Calculated properties

| Formula | Space group | Method | Result |
|---|---|---|---|
| Sr5Ti4MoO15 | Cmmm | r2SCAN+U | number of electrons in occupied 3d states per Ti atom 1.9; band center ε_3d − EF of occupied Ti states -5.04 eV; number of electrons in occupied 4d states per Mo atom 3.8; band center ε_4d − EF of occupied Mo states -4.66 eV; number of electrons in occupied 2p states per O atom 5.1; band center ε_2p − EF of occupied O states -4.11 eV |
| L21 Co2HfGa | - | r2SCAN meta-GGA | DOS at EF 0.24 per eV per atom |
| tetragonal La2PtCu3Sn4 | #115 | r2SCAN meta-GGA | ΔEf -0.60 eV atom⁻¹ |
| monoclinic Cu2Cr3TaS8 | #6 | r2SCAN meta-GGA | cell volume per atom 17.9 Å^3/atom |
| rhombohedral Y2Rh2Cu15 | #166 | r2SCAN meta-GGA | real relative permittivity (n² − k²) at 633 nm -12; imaginary relative permittivity (2nk) at 633 nm 21 |
| Cs3RuCl7 | P4/mbm | r2SCAN+rVV10 | magnetic moment per atom 0.00 μB/atom |
| tetragonal ordered In4.5Ga0.5Bi | #123 | r2SCAN meta-GGA | In 5s partial density of states at the Fermi level per eV per In atom 0.11; In 5p partial density of states at the Fermi level per eV per In atom 0.24; Ga 4s partial density of states at the Fermi level per eV per Ga atom 0.047; Ga 4p partial density of states at the Fermi level per eV per Ga atom 0.36; Bi 6s partial density of states at the Fermi level per eV per Bi atom 0.045; Bi 6p partial density of states at the Fermi level per eV per Bi atom 0.46 |
| orthorhombic CaAgSn | #44 | r2SCAN meta-GGA | closest Ag–Sn contact distance 2.78 Å; closest Ca–Sn contact distance 3.14 Å; closest Ca–Ag contact distance 3.18 Å |
| ZrVFe4 | F-43m | r2SCAN meta-GGA | calculated Eg 0.00 eV |
| Sc6SiSe2S3 | C2/m | r2SCAN meta-GGA | position of the reflectivity dip 670 nm; reflectance at the local minimum of the reflection spectrum 23 % |
| monoclinic Na5PbO5 | #12 | r2SCAN meta-GGA | zz component of the Pb electric-field-gradient tensor in its principal axis system 24.9 ×10²¹ V/m²; EFG asymmetry parameter η at the Pb site 0.64 |
| orthorhombic Lu3Co | #62 | r2SCAN meta-GGA | single-crystal elastic constant C11 89.8 GPa; single-crystal elastic constant C12 42.8 GPa; single-crystal elastic constant C13 40.4 GPa; single-crystal elastic constant C22 76.0 GPa; single-crystal elastic constant C23 50.0 GPa; single-crystal elastic constant C33 86.3 GPa |
| La4RuAg3 | P4/mmm | r2SCAN meta-GGA | closest La–Ru contact distance 3.09 Å; closest La–Ag contact distance 3.26 Å |
| monoclinic barium germanate | #15 | r2SCAN meta-GGA | effective electron mass at 20° to the ab-plane normal 0.46 m0; effective mass of electrons in the plane perpendicular to that direction 0.44 m0 |
| triclinic CoSn2V3(PO4)6 | #1 | r2SCAN+U | cell volume per atom 12.7 Å^3/atom |
| cubic Cs8BeZr6Br20 | #225 | r2SCAN+rVV10 | ΔEf -1.77 eV atom⁻¹ |
| C5H6OS | P212121 | r2SCAN+rVV10 | electron effective mass along a 1.7 m0; c-axis electron effective mass 3.0 m0; conduction-band effective mass along b 20 m0 |
| tetragonal Sr8Cr3RuO16 | #97 | r2SCAN+U | hull distance 0.0 meV atom⁻¹; crystal density 5.45 g/cc |
| hexagonal Hf2AlB6 | #191 | r2SCAN meta-GGA | position of the reflectivity dip 460 nm; reflectance at the local minimum of the reflection spectrum 42 % |
| tetragonal sodium perruthenate | #88 | HSE06 hybrid DFT | calculated Eg^dir 1.80 eV |
| hexagonal CeCuGe | #194 | r2SCAN meta-GGA | imaginary part of the interband dielectric function at 0.5 eV 9.3; imaginary part of the interband dielectric function at 0.75 eV 11; imaginary part of the interband dielectric function at 1 eV 29; imaginary part of the interband dielectric function at 1.25 eV 33; imaginary part of the interband dielectric function at 1.5 eV 24; imaginary part of the interband dielectric function at 2 eV 16 |
| orthorhombic CaAgIn2 | #63 | r2SCAN meta-GGA | ΔEf -0.44 eV atom⁻¹ |
| trigonal SrY3Pt8 | #156 | r2SCAN meta-GGA | reflectance (λ = 450 nm) 53 %; reflectance (λ = 550 nm) 52 %; reflectance (λ = 633 nm) 54 %; reflectance (λ = 650 nm) 55 % |
| rhombohedral W6Mo | #148 | r2SCAN meta-GGA | avg. Bader vol. (W) 16.1 Å³; avg. Bader vol. (Mo) 14.8 Å³ |